DFT results

formula, space group, system, theory, remark, result
3-layer stack of InSe in AbbA CaaC AbbA stacking, -, "sites labeled bottom to top, uppercase for anions, external vertical electric field D/ε0, upward taken as positive, frozen geometry", HSE06 on r2SCAN+rVV10 geometries, not checked against measurements, calculated band gap at -2 V/nm 1.489 eV; calculated band gap at 0 V/nm 1.632 eV; calculated band gap at 2 V/nm 1.489 eV
clean (101) facet of anatase-phase TiO2, -, "ordered monolayer of the phosphonic acid C12H11O3P (R-PO(OH)2 → RPO3H* + H*, R = biphenyl-4-yl, H* on a surface anion)", optB88-vdW on rev-vdW-DF2 geometries, "this kind of calculation missed its lab check; at one density or more, not every molecule is bonded to the surface; at one density or more, protons moved, so the layer isn't quite the equation's product", "packing density with the lowest energy per molecule (out of 2.58, 3.45 and 5.17) 3.45 molecules/nm²"
Pt(111) with its terrace covered by 3.7 F per nm², -, "etch step *PtF3 + *F → PtF4(g) (the Pt is an adatom, and takes F from the terrace), 1.07 nm² surface cell", r2SCAN+rVV10, its electronic state is in doubt, zero-point correction to the activation barrier -0.02 eV
GaMe3 adsorbed on α-cristobalite SiO2(101) with 2.4 OSiMe3 and 2.4 OH per nm², -, "molecular adsorption, coverage 0.61 nm⁻²", RPA@PBEsol//r2SCAN+rVV10, "not checked against measurements; distant slab atoms move, so it may depend on the cell's size; one of several forms of this termination", adsorption energy (negative if bound) -0.36 eV
rutile SnO2, P42/mnm, -, HSE, -, distance from O to Sn (the 3 nearest Sn) 2.06 Å; stretching force constant between O and Sn (the 3 nearest Sn) 7.6 eV/Å²; distance from O to O (the nearest O) 2.61 Å; stretching force constant between O and O (the nearest O) 5.0 eV/Å²
surface-bound CH3CH on silicon-terminated tetragonal WSi2(112), -, -, rev-vdW-DF2, the surface itself rearranges, net Bader charge on the adsorbate -1.15 e; work function change on adsorption (one adsorbate per 1.24 nm²) -0.29 eV; highest harmonic wavenumber of the adsorbate 2988 cm-1
P substituting for Co at the coincidence interface of Si-terminated CoSi2(111) with Si-terminated 3C-SiC(111), -, "one solute atom per 1.10 nm², matched at 9:13 surface cells, rotated by 13.9°, SiC strained by 1.5% and 1.5%", RPBE, "not checked against measurements; an idealized interface, with no sites tried inside the SiC", segregation energy from a substitutional site in bulk CoSi2 (negative if bound) (most stable site) -0.29 eV
bare amorphous Al2O3, -, "surface Al atom (bonded to 4 O, and to Cl of the adsorbate; 1.0 Å below the adsorbate-free surface's top heavy atom) beside reacted SiCl4 (split into Cl2Si (on O) and 2 × Cl (on Al)), coverage 0.90 per nm²", r2SCAN ΔSCF on r2SCAN+rVV10 geometries, "its lab check passed, but had no case like this; one small patch, and a learned potential made the glass; its calibration, in a metal, may not carry over; other products may be lower", "core-level Al 2p3/2 binding energy (from the vacuum level of the adsorbate-free surface, calibrated to one measured line) 80.76 eV"
bare Mo(110), -, "tricarbonyl(2,3-dimethylbutadiene)ruthenium adsorbed, 1.12 nm² cell, gas at 10 Pa", transition-state theory on optB88-vdW//r2SCAN+rVV10, not checked against measurements, "log10 of the equilibrium fractional coverage by the intact molecule, ignoring reactions (250 °C) 0.0"
adsorbed NbF5 + adsorbed Si → adsorbed NbF4 + adsorbed SiF on Si-terminated NbSi2(10-12), -, -, harmonic transition-state theory on rev-vdW-DF2, this method missed its lab check on barriers, "log10 of the forward rate constant in s⁻¹ (200 °C, per site at unit coverages) 6.3; log10 of the forward rate constant in s⁻¹ (300 °C, per site at unit coverages) 7.4; log10 of the forward rate constant in s⁻¹ (400 °C, per site at unit coverages) 8.3; log10 of the backward rate constant in s⁻¹ (300 °C, per site at unit coverages) -2.4"
the reaction HCHO* → CH2* + O* on Ir(211), -, -, rev-vdW-DF2, this method missed its lab check, activation barrier from the adsorbed reactant 0.98 eV; energy of the transition state relative to the gas-phase reactant -0.82 eV
amorphous-phase InGaZnO4, -, "Zn atom (bonded to 4 O; 2.26 Å from the defect) at interstitial H (charge -1; as a hydroxyl; nearest metals Zn at 2.2 Å, Zn at 2.3 Å, Ga at 2.4 Å, In at 2.7 Å and In at 3.0 Å)", HSE06 on r2SCAN geometries, "such values missed their lab check; a learned potential made the glass; it may ionize in a larger cell; metals trap two of the electrons, and in HSE06 such forms are almost never as stable as charge +1; includes a lasting rearrangement of the glass", quadrupole coupling C_Q of ⁶⁷Zn 21.0 MHz